DFT results

r2SCAN+rVV10 predicts that the reaction O-H* + SiMe2Cl2 → O-SiMe2Cl* + HCl (SiMe2Cl2 = dichlorodimethylsilane) on a-Al2O3 (7.2 OH/nm²) (1.11 nm² periodic slab model) (remark: one patch of a glass that a learned potential made; the slab has a lower form) has a H-Cl distance at the transition state (a bond that the reaction forms) of 3.69 Å, a Si-O distance at the transition state (a bond that the reaction forms) of 1.73 Å, a O-H distance at the transition state (a bond that the reaction breaks) of 0.96 Å, a Si-Cl distance at the transition state (a bond that the reaction breaks) of 2.69 Å, a lower bound on the transition state's imaginary frequency of 82 cm-1 and a zero-point correction to the transition-state energy (relative to the separated reactants) of 0.03 eV.
r2SCAN+rVV10 gives the reaction O-H* + O-AlCl2* → (O)2AlCl* + HCl (later ligand exchange; following O-H* + AlCl3 → O-AlCl2* + HCl; the grafted Al is bonded to one O and one OH of the surface) on a-InGaZnO4 with 6.9 OH/nm² (1.16 nm² simulation cell) (remark: one patch of a glass that a learned potential made; the saddle covers only part of the step) a H-Cl distance at the transition state (a bond that the reaction forms) of 2.69 Å, a Al-O distance at the transition state (a bond that the reaction forms) of 2.49 Å, a O-H distance at the transition state (a bond that the reaction breaks) of 0.97 Å, a Al-Cl distance at the transition state (a bond that the reaction breaks) of 2.43 Å and a lower bound on the transition state's imaginary frequency of 129 cm-1.
r2SCAN+rVV10 predicts that the reaction Si-H* + PCl3 → Si-PCl2* + HCl on H-terminated Si(110) (one H per top-layer Si atom) (1.25 nm² periodic slab model) has a H-Cl distance at the transition state (a bond that the reaction forms) of 1.90 Å, a P-Si distance at the transition state (a bond that the reaction forms) of 2.60 Å, a Si-H distance at the transition state (a bond that the reaction breaks) of 1.64 Å, a P-Cl distance at the transition state (a bond that the reaction breaks) of 2.64 Å and a lower bound on the transition state's imaginary frequency of 300 cm-1.
r2SCAN+rVV10 predicts that the reaction O-H* + GeCl4 → O-GeCl3* + HCl on dried a-SiO2 with strained, exposed Si sites and 1.4 free OH/nm² (1.45 nm² periodic slab model) (remark: one patch of a glass that a learned potential made; the slab has a lower form) has a H-Cl distance at the transition state (a bond that the reaction forms) of 1.61 Å, a Ge-O distance at the transition state (a bond that the reaction forms) of 1.88 Å, a O-H distance at the transition state (a bond that the reaction breaks) of 1.14 Å, a Ge-Cl distance at the transition state (a bond that the reaction breaks) of 2.65 Å and a lower bound on the transition state's imaginary frequency of 340 cm-1.
r2SCAN+rVV10 gives the reaction Si-H* + BCl3 → Si-BCl2* + HCl (ligand exchange on a hydrogen-ended surface) on (2×1)-reconstructed Si0.5Ge0.5(100) surface with each dimer atom capped by a single hydrogen atom (1.22 nm² simulation cell) (remark: one random arrangement of the alloy) a H-Cl distance at the transition state (a bond that the reaction forms) of 1.57 Å, a B-Si distance at the transition state (a bond that the reaction forms) of 2.15 Å, a Si-H distance at the transition state (a bond that the reaction breaks) of 1.90 Å, a B-Cl distance at the transition state (a bond that the reaction breaks) of 2.33 Å and a lower bound on the transition state's imaginary frequency of 671 cm-1.
r2SCAN+rVV10 predicts that the reaction Ge-H* + TiCl4 → Ge-TiCl3* + HCl (ligand exchange on a hydrogen-ended surface) on H-terminated Ge(100)-(2×1) with one H per dimer atom (1.28 nm² simulation cell) has a H-Cl distance at the transition state (a bond that the reaction forms) of 1.43 Å, a Ti-Ge distance at the transition state (a bond that the reaction forms) of 2.73 Å, a Ge-H distance at the transition state (a bond that the reaction breaks) of 1.99 Å, a Ti-Cl distance at the transition state (a bond that the reaction breaks) of 2.60 Å and a lower bound on the transition state's imaginary frequency of 227 cm-1.
r2SCAN+rVV10 predicts that the reaction O-H* + MoO2Cl2 → O-MoO2Cl* + HCl (first ligand exchange) on hydroxylated anatase TiO2(001), with 4.7 terminal OH per nm² (1.28 nm² cell) has a H-Cl distance at the transition state (a bond that the reaction forms) of 2.05 Å, a Mo-O distance at the transition state (a bond that the reaction forms) of 2.03 Å, a O-H distance at the transition state (a bond that the reaction breaks) of 1.00 Å, a Mo-Cl distance at the transition state (a bond that the reaction breaks) of 2.55 Å and a lower bound on the transition state's imaginary frequency of 40 cm-1.
r2SCAN+rVV10 gives the reaction N-H* + HfCl4 → N-HfCl3* + HCl (first ligand exchange) on aminated monoclinic HfO2(001), with 3.8 bridging NH2 and 3.8 bridging OH per nm² (1.06 nm² simulation cell) (remark: other bonds change too) a H-Cl distance at the transition state (a bond that the reaction forms) of 1.35 Å, a Hf-N distance at the transition state (a bond that the reaction forms) of 2.08 Å, a N-H distance at the transition state (a bond that the reaction breaks) of 1.84 Å, a Hf-Cl distance at the transition state (a bond that the reaction breaks) of 2.83 Å and a lower bound on the transition state's imaginary frequency of 220 cm-1.
r2SCAN+rVV10 predicts that the reaction O-H* + HfCl4 → O-HfCl3* + HCl (first ligand exchange) on hydroxylated rutile SnO2(110), with 4.7 terminal OH and 4.7 bridging OH per nm² (1.29 nm² cell) (remark: sensitive to the slab's thickness) has a H-Cl distance at the transition state (a bond that the reaction forms) of 1.70 Å, a Hf-O distance at the transition state (a bond that the reaction forms) of 2.04 Å, a O-H distance at the transition state (a bond that the reaction breaks) of 1.07 Å, a Hf-Cl distance at the transition state (a bond that the reaction breaks) of 3.23 Å and a lower bound on the transition state's imaginary frequency of 68 cm-1.
r2SCAN+rVV10 gives the reaction Si-H* + HfCl4 → Si-HfCl3* + HCl on 4H-SiC(0001), with one H on each top Si atom (0.98 nm² cell) (remark: on the hexagonally stacked one of this polytype's two terraces) a H-Cl distance at the transition state (a bond that the reaction forms) of 1.34 Å, a Hf-Si distance at the transition state (a bond that the reaction forms) of 3.11 Å, a Si-H distance at the transition state (a bond that the reaction breaks) of 2.34 Å and a lower bound on the transition state's imaginary frequency of 78 cm-1.
r2SCAN+rVV10 predicts that the reaction C-H* + MoO2Cl2 → C-MoO2Cl* + HCl (ligand exchange on a hydrogen-ended surface) on diamond(111), with one H on each top C atom (0.88 nm² cell) has a H-Cl distance at the transition state (a bond that the reaction forms) of 1.37 Å, a Mo-C distance at the transition state (a bond that the reaction forms) of 3.19 Å, a C-H distance at the transition state (a bond that the reaction breaks) of 2.63 Å, a Mo-Cl distance at the transition state (a bond that the reaction breaks) of 2.82 Å and a lower bound on the transition state's imaginary frequency of 104 cm-1.